Calculated properties

Formula & Space group & Theory & Result \\
\hline
NdP$_5$ & P2$_1$/m & r2SCAN meta-GGA & rms displacement of Nd along the a axis at 298 K 0.095 Å; rms displacement of Nd along the b axis at 298 K 0.079 Å; rms vibrational amplitude of neodymium in the c direction at 298 K 0.077 Å; rms displacement of P along the a axis at 298 K 0.094 Å; rms displacement of P along the b axis at 298 K 0.085 Å; rms vibrational amplitude of phosphorus in the c direction at 298 K 0.088 Å \\
Hg$_2$BeTe$_3$ & Cmc2$_1$ & r²SCAN+rVV10 & rms displacement of Hg along the a axis at 298 K 0.174 Å; rms displacement of Hg along the b axis at 298 K 0.175 Å; rms vibrational amplitude of mercury in the c direction at 298 K 0.173 Å; rms displacement of Be along the a axis at 298 K 0.126 Å; rms displacement of Be along the b axis at 298 K 0.123 Å; rms vibrational amplitude of beryllium in the c direction at 298 K 0.123 Å \\
Tl$_4$ThTe$_4$ & C2/m & r²SCAN+rVV10 & rms displacement of Te along the a axis at 298 K 0.152 Å; rms displacement of Te along the b axis at 298 K 0.124 Å; rms vibrational amplitude of tellurium in the c direction at 298 K 0.148 Å \\
monoclinic La$_2$SiO$_5$ & - & r2SCAN meta-GGA & rms displacement of La along the a axis at 298 K 0.072 Å; rms displacement of La along the b axis at 298 K 0.071 Å; rms vibrational amplitude of lanthanum in the c direction at 298 K 0.081 Å; rms displacement of Si along the a axis at 298 K 0.074 Å; rms displacement of Si along the b axis at 298 K 0.066 Å; rms vibrational amplitude of silicon in the c direction at 298 K 0.067 Å \\
K2Be(C2O4)2 & Pnma & r2SCAN meta-GGA & rms displacement of C along the a axis at 298 K 0.127 Å; rms displacement of C along the b axis at 298 K 0.128 Å; rms vibrational amplitude of carbon in the c direction at 298 K 0.121 Å; rms displacement of O along the a axis at 298 K 0.146 Å; rms displacement of O along the b axis at 298 K 0.152 Å; rms vibrational amplitude of oxygen in the c direction at 298 K 0.139 Å \\
BeSO4 & I-4 & r2SCAN meta-GGA & rms vibrational amplitude of beryllium in the c direction at 298 K 0.088 Å; rms thermal displacement of Be atoms normal to the c axis at 298 K 0.089 Å; rms vibrational amplitude of sulfur in the c direction at 298 K 0.076 Å; rms thermal displacement of S atoms normal to the c axis at 298 K 0.076 Å; rms vibrational amplitude of oxygen in the c direction at 298 K 0.105 Å; rms thermal displacement of O atoms normal to the c axis at 298 K 0.097 Å \\
CaCuVTe$_3$ & P2$_1$/m & r²SCAN+rVV10 & rms displacement of Ca along the a axis at 298 K 0.127 Å; rms displacement of Ca along the b axis at 298 K 0.103 Å; rms vibrational amplitude of calcium in the c direction at 298 K 0.140 Å; rms displacement of Cu along the a axis at 298 K 0.148 Å; rms displacement of Cu along the b axis at 298 K 0.155 Å; rms vibrational amplitude of copper in the c direction at 298 K 0.136 Å \\
Rb$_2$LiVCl$_6$ & C2/m & r²SCAN+U & rms displacement of V along the a axis at 298 K 0.115 Å; rms displacement of V along the b axis at 298 K 0.114 Å; rms vibrational amplitude of vanadium in the c direction at 298 K 0.112 Å; rms displacement of Cl along the a axis at 298 K 0.160 Å; rms displacement of Cl along the b axis at 298 K 0.161 Å; rms vibrational amplitude of chlorine in the c direction at 298 K 0.163 Å \\
CuGaTeSe & Cc & r²SCAN+rVV10 & rms displacement of Cu along the a axis at 298 K 0.124 Å; rms displacement of Cu along the b axis at 298 K 0.126 Å; rms vibrational amplitude of copper in the c direction at 298 K 0.123 Å; rms displacement of Ga along the a axis at 298 K 0.103 Å; rms displacement of Ga along the b axis at 298 K 0.105 Å; rms vibrational amplitude of gallium in the c direction at 298 K 0.102 Å \\
Mg$_3$Ta$_6$O$_{11}$ & P$\bar{3}$m1 & r2SCAN meta-GGA & rms vibrational amplitude of magnesium in the c direction at 298 K 0.063 Å; rms thermal displacement of Mg atoms normal to the c axis at 298 K 0.070 Å; rms vibrational amplitude of tantalum in the c direction at 298 K 0.049 Å; rms thermal displacement of Ta atoms normal to the c axis at 298 K 0.048 Å; rms vibrational amplitude of oxygen in the c direction at 298 K 0.067 Å; rms thermal displacement of O atoms normal to the c axis at 298 K 0.068 Å \\
monoclinic libethenite (Cu$_2$(PO$_4$)(OH)) & - & r2SCAN meta-GGA & rms displacement of P along the a axis at 298 K 0.078 Å; rms displacement of P along the b axis at 298 K 0.082 Å; rms vibrational amplitude of phosphorus in the c direction at 298 K 0.073 Å; rms displacement of O along the a axis at 298 K 0.109 Å; rms displacement of O along the b axis at 298 K 0.108 Å; rms vibrational amplitude of oxygen in the c direction at 298 K 0.104 Å \\
CuAu-ordered GaSb$_{0.5}$As$_{0.5}$ & - & r²SCAN+rVV10 & rms vibrational amplitude of gallium in the c direction at 298 K 0.099 Å; rms thermal displacement of Ga atoms normal to the c axis at 298 K 0.100 Å; rms vibrational amplitude of antimony in the c direction at 298 K 0.090 Å; rms thermal displacement of Sb atoms normal to the c axis at 298 K 0.094 Å; rms vibrational amplitude of arsenic in the c direction at 298 K 0.092 Å; rms thermal displacement of As atoms normal to the c axis at 298 K 0.091 Å \\
Sc$_2$WO$_6$ & P4$_2$/mnm & r2SCAN meta-GGA & rms vibrational amplitude of scandium in the c direction at 298 K 0.061 Å; rms thermal displacement of Sc atoms normal to the c axis at 298 K 0.076 Å; rms vibrational amplitude of tungsten in the c direction at 298 K 0.052 Å; rms thermal displacement of W atoms normal to the c axis at 298 K 0.060 Å; rms vibrational amplitude of oxygen in the c direction at 298 K 0.070 Å; rms thermal displacement of O atoms normal to the c axis at 298 K 0.079 Å \\
SrMnO(BO3) & Pnma & r²SCAN+U & rms displacement of B along the a axis at 298 K 0.080 Å; rms displacement of B along the b axis at 298 K 0.076 Å; rms vibrational amplitude of boron in the c direction at 298 K 0.070 Å; rms displacement of O along the a axis at 298 K 0.101 Å; rms displacement of O along the b axis at 298 K 0.082 Å; rms vibrational amplitude of oxygen in the c direction at 298 K 0.077 Å \\
VSiO$_3$ & C2/c & r²SCAN+U & rms displacement of V along the a axis at 298 K 0.064 Å; rms displacement of V along the b axis at 298 K 0.062 Å; rms vibrational amplitude of vanadium in the c direction at 298 K 0.065 Å; rms displacement of Si along the a axis at 298 K 0.057 Å; rms displacement of Si along the b axis at 298 K 0.060 Å; rms vibrational amplitude of silicon in the c direction at 298 K 0.057 Å \\
BiSbTe$_3$ & R3m & r²SCAN+rVV10 & rms vibrational amplitude of bismuth in the c direction at 298 K 0.142 Å; rms thermal displacement of Bi atoms normal to the c axis at 298 K 0.118 Å; rms vibrational amplitude of antimony in the c direction at 298 K 0.140 Å; rms thermal displacement of Sb atoms normal to the c axis at 298 K 0.122 Å; rms vibrational amplitude of tellurium in the c direction at 298 K 0.116 Å; rms thermal displacement of Te atoms normal to the c axis at 298 K 0.113 Å \\
wurtzite-derived Mg$_2$SbN$_3$ & - & r2SCAN meta-GGA & rms displacement of N along the a axis at 298 K 0.072 Å; rms displacement of N along the b axis at 298 K 0.073 Å; rms vibrational amplitude of nitrogen in the c direction at 298 K 0.076 Å \\
monoclinic LiYO$_2$ & P2$_1$/c & r2SCAN meta-GGA & rms displacement of O along the a axis at 298 K 0.083 Å; rms displacement of O along the b axis at 298 K 0.079 Å; rms vibrational amplitude of oxygen in the c direction at 298 K 0.088 Å \\
CoMn$_2$O$_6$ & C2/m & r²SCAN+U+rVV10 & rms displacement of O along the a axis at 298 K 0.083 Å; rms displacement of O along the b axis at 298 K 0.068 Å; rms vibrational amplitude of oxygen in the c direction at 298 K 0.085 Å \\
SrLaCoO$_4$ & Cmcm & r²SCAN+U & rms displacement of Co along the a axis at 298 K 0.048 Å; rms displacement of Co along the b axis at 298 K 0.059 Å; rms vibrational amplitude of cobalt in the c direction at 298 K 0.048 Å; rms displacement of O along the a axis at 298 K 0.084 Å; rms displacement of O along the b axis at 298 K 0.088 Å; rms vibrational amplitude of oxygen in the c direction at 298 K 0.083 Å \\
Sr$_2$Mn$_3$(HPO$_4$)$_2$(PO$_4$)$_2$ & P2$_1$/c & r²SCAN+U & rms displacement of O along the a axis at 298 K 0.109 Å; rms displacement of O along the b axis at 298 K 0.116 Å; rms vibrational amplitude of oxygen in the c direction at 298 K 0.098 Å \\
kalicinite (KHCO$_3$) & - & r²SCAN+rVV10 & rms displacement of K along the a axis at 298 K 0.134 Å; rms displacement of K along the b axis at 298 K 0.133 Å; rms vibrational amplitude of potassium in the c direction at 298 K 0.141 Å; rms displacement of H along the a axis at 298 K 0.196 Å; rms displacement of H along the b axis at 298 K 0.152 Å; rms vibrational amplitude of hydrogen in the c direction at 298 K 0.155 Å \\
Ca$_5$N$_2$Se$_2$ & C2/m & r2SCAN meta-GGA & rms displacement of Se along the a axis at 298 K 0.091 Å; rms displacement of Se along the b axis at 298 K 0.090 Å; rms vibrational amplitude of selenium in the c direction at 298 K 0.112 Å \\
Mg$_3$(BO$_3$)$_2$ & Pnnm & r2SCAN meta-GGA & rms displacement of Mg along the a axis at 298 K 0.070 Å; rms displacement of Mg along the b axis at 298 K 0.070 Å; rms vibrational amplitude of magnesium in the c direction at 298 K 0.073 Å; rms displacement of B along the a axis at 298 K 0.061 Å; rms displacement of B along the b axis at 298 K 0.070 Å; rms vibrational amplitude of boron in the c direction at 298 K 0.067 Å \\
LiH$_2$C$_5$O$_4$ & P$\bar{1}$ & r2SCAN meta-GGA & rms displacement of C along the a axis at 298 K 0.128 Å; rms displacement of C along the b axis at 298 K 0.121 Å; rms vibrational amplitude of carbon in the c direction at 298 K 0.144 Å; rms displacement of O along the a axis at 298 K 0.155 Å; rms displacement of O along the b axis at 298 K 0.140 Å; rms vibrational amplitude of oxygen in the c direction at 298 K 0.192 Å \\
Sm$_2$Zn(SO$_4$)$_2$(TeO$_3$)$_2$ & P$\bar{1}$ & r2SCAN meta-GGA & rms displacement of Sm along the a axis at 298 K 0.087 Å; rms displacement of Sm along the b axis at 298 K 0.081 Å; rms vibrational amplitude of samarium in the c direction at 298 K 0.083 Å; rms displacement of Zn along the a axis at 298 K 0.087 Å; rms displacement of Zn along the b axis at 298 K 0.105 Å; rms vibrational amplitude of zinc in the c direction at 298 K 0.093 Å \\
Fe$_4$Al$_3$Si & P4/mmm & r2SCAN meta-GGA & rms vibrational amplitude of iron in the c direction at 298 K 0.064 Å; rms thermal displacement of Fe atoms normal to the c axis at 298 K 0.070 Å; rms vibrational amplitude of aluminum in the c direction at 298 K 0.074 Å; rms thermal displacement of Al atoms normal to the c axis at 298 K 0.066 Å; rms vibrational amplitude of silicon in the c direction at 298 K 0.065 Å; rms thermal displacement of Si atoms normal to the c axis at 298 K 0.060 Å \\
TiW$_3$ & P4/mmm & r2SCAN meta-GGA & rms vibrational amplitude of titanium in the c direction at 298 K 0.063 Å; rms thermal displacement of Ti atoms normal to the c axis at 298 K 0.061 Å; rms vibrational amplitude of tungsten in the c direction at 298 K 0.055 Å; rms thermal displacement of W atoms normal to the c axis at 298 K 0.055 Å \\
CsSH & I4/m & r²SCAN+rVV10 & rms vibrational amplitude of cesium in the c direction at 298 K 0.155 Å; rms thermal displacement of Cs atoms normal to the c axis at 298 K 0.155 Å; rms vibrational amplitude of hydrogen in the c direction at 298 K 0.222 Å; rms thermal displacement of H atoms normal to the c axis at 298 K 0.207 Å; rms vibrational amplitude of sulfur in the c direction at 298 K 0.150 Å; rms thermal displacement of S atoms normal to the c axis at 298 K 0.154 Å \\
Ba$_6$PtTi$_5$O$_{18}$ & P3m1 & r2SCAN meta-GGA & rms vibrational amplitude of oxygen in the c direction at 298 K 0.082 Å; rms thermal displacement of O atoms normal to the c axis at 298 K 0.083 Å \\
ErSeI & Pmmn & r²SCAN+rVV10 & rms displacement of Er along the a axis at 298 K 0.096 Å; rms displacement of Er along the b axis at 298 K 0.089 Å; rms vibrational amplitude of erbium in the c direction at 298 K 0.133 Å; rms displacement of Se along the a axis at 298 K 0.105 Å; rms displacement of Se along the b axis at 298 K 0.079 Å; rms vibrational amplitude of selenium in the c direction at 298 K 0.133 Å \\
Hf$_2$TiC$_3$ & P$\bar{3}$m1 & r2SCAN meta-GGA & rms vibrational amplitude of hafnium in the c direction at 298 K 0.047 Å; rms thermal displacement of Hf atoms normal to the c axis at 298 K 0.044 Å; rms vibrational amplitude of titanium in the c direction at 298 K 0.050 Å; rms thermal displacement of Ti atoms normal to the c axis at 298 K 0.057 Å; rms vibrational amplitude of carbon in the c direction at 298 K 0.058 Å; rms thermal displacement of C atoms normal to the c axis at 298 K 0.058 Å \\